Calculated properties

Within HSE06+SOC, electron carriers in BiNb3O9 [#11] is found to have a Seebeck coefficient at 300 K and a carrier concentration of 1e+18 cm⁻³ of -591 μV K⁻¹, a Seebeck coefficient at 300 K and a carrier concentration of 1e+19 cm⁻³ of -395 μV K⁻¹, a Seebeck coefficient at 300 K and a carrier concentration of 1e+20 cm⁻³ of -214 μV K⁻¹ and a Seebeck coefficient at 300 K and a carrier concentration of 1e+21 cm⁻³ of -81 μV K⁻¹.

Within r²SCAN+SOC, holes in Au3AsS3 [#161] is found to have a Seebeck coefficient at 300 K and a carrier concentration of 1e+18 cm⁻³ of 557 μV K⁻¹, a Seebeck coefficient at 300 K and a carrier concentration of 1e+19 cm⁻³ of 361 μV K⁻¹, a Seebeck coefficient at 300 K and a carrier concentration of 1e+20 cm⁻³ of 189 μV K⁻¹ and a Seebeck coefficient at 300 K and a carrier concentration of 1e+21 cm⁻³ of 88 μV K⁻¹.